At the DFT (r2SCAN) level, Fe7Ge in Im-3m, No. 229 shows a formation enthalpy of -0.05 eV atom⁻¹.
According to DFT (r2SCAN), RhCuAl in P2/m, No. 10 has a formation enthalpy of -0.71 eV atom⁻¹.
According to r²SCAN+rVV10, ThCI3 in C2/m, No. 12 has a formation enthalpy of -0.91 eV atom⁻¹.
At the r²SCAN+rVV10 level, CaCdI4 in Cm, No. 8 shows a formation enthalpy of -1.23 eV atom⁻¹.
According to DFT (r2SCAN), CaInGe in P6_3/mmc, No. 194 has a formation enthalpy of -0.53 eV atom⁻¹.
According to DFT (r2SCAN), Ba3Nb2W2O13 in I4/mmm, No. 139 (NM calculation) has a formation enthalpy of -2.82 eV atom⁻¹.
According to DFT (r2SCAN), OsBe4B in R3m, No. 160 has a formation enthalpy of -0.20 eV atom⁻¹.
According to DFT (r2SCAN), LaTiNbO6 in P312, No. 149 has a formation enthalpy of -3.37 eV atom⁻¹.
At the DFT (r2SCAN) level, Ce3Co2Pd2P4 in Immm, No. 71 shows a formation enthalpy of -1.16 eV atom⁻¹.
According to r²SCANh, LiSrP7 in P213 has a formation enthalpy of -0.52 eV atom⁻¹.
Measurements on Te (amorphous) find a formation enthalpy of 2.7 kcal/mol (298 K, amorphous precipitate). At the DFT (PBE) level, trigonal Te in P3221 shows a formation enthalpy of 0.00 eV atom⁻¹.
According to r²SCAN+rVV10, BaCuSb in P6_3/mmc, No. 194 has a formation enthalpy of -0.84 eV atom⁻¹.